r2SCAN+rVV10 with HSE06 band edges predicts that CaCN2(11-20) covered by VP(10-10) (remark: this method failed a lab check: a barrier's change between two metals on one substrate) has an electron Schottky barrier of 2.88 eV and a hole Schottky barrier of 1.97 eV. r2SCAN with HSE06 band edges predicts that Ti5Ge3 on a Ge(111) substrate has an electron Schottky barrier of 0.599 eV and a hole Schottky barrier of 0.0536 eV. r2SCAN+rVV10 with HSE06 band edges predicts that Si(111) covered by Au(111), fit 2 (remark: this method failed a lab check: a barrier's change between two metals on one substrate) has an electron Schottky barrier of 0.765 eV and a hole Schottky barrier of 0.351 eV. Experiment gives Au on Si a Schottky barrier for electrons of 0.79 eV and a Schottky barrier for holes of 0.34 eV (p-type, measured by cooling to 210 K). r2SCAN+rVV10 with HSE06 band edges gives Im-3m Ta(110) on Pna21 LiB3O5(100) (remark: this method failed a lab check: a barrier's change between two metals on one substrate) an electron Schottky barrier of 3.25 eV and a hole Schottky barrier of 5.17 eV. r2SCAN+rVV10 with HSE06 band edges gives Fm-3m TiN(100) on I4/mmm Ba2HfS4(001) (remark: this method failed a lab check: a barrier's change between two metals on one substrate) an electron Schottky barrier of -0.0846 eV and a hole Schottky barrier of 1.71 eV. r2SCAN+rVV10 with HSE06 band edges gives FeSi(100) covered by AuSn4(010) (remark: this method failed a lab check: a barrier's change between two metals on one substrate) an electron Schottky barrier of 0.782 eV and a hole Schottky barrier of 0.674 eV. r2SCAN+rVV10 with HSE06 band edges predicts that the Ca2N–single-layer PtSe2 interface (remark: the sheet didn't stay whole; this method failed a lab check: a barrier's change between two contacts, against spectra) has an electron Schottky barrier of 0.830 eV and a hole Schottky barrier of 0.911 eV. r2SCAN+rVV10 with HSE06 band edges gives AgGaSe2(110) covered by Al(100) (remark: this method failed a lab check: a barrier's change between two metals on one substrate) an electron Schottky barrier of 0.214 eV and a hole Schottky barrier of 1.17 eV. In the lab, Al on AgGaSe2 shows a Schottky barrier for electrons of 0.6 eV (effective, ideality factor 5, I/V). r2SCAN+rVV10 with HSE06 band edges predicts that InS(101) covered by Tl(0001) (remark: this method failed a lab check: a barrier's change between two metals on one substrate) has an electron Schottky barrier of 0.639 eV and a hole Schottky barrier of 1.25 eV. r2SCAN+rVV10 with HSE06 band edges predicts that Ag(001) on CaO(001) (rock salt structure) has an electron Schottky barrier of 2.95 eV. r2SCAN+rVV10 with HSE06 band edges gives Ba3In2O6(001) covered by FeCo(110) (remark: this method failed a lab check: a barrier's change between two metals on one substrate) an electron Schottky barrier of 0.255 eV and a hole Schottky barrier of 1.86 eV. r2SCAN+rVV10 with HSE06 band edges predicts that BiCuS2(100) covered by TmAu(100) (remark: this method failed a lab check: a barrier's change between two metals on one substrate; 4f levels left out) has an electron Schottky barrier of 0.297 eV and a hole Schottky barrier of 0.905 eV.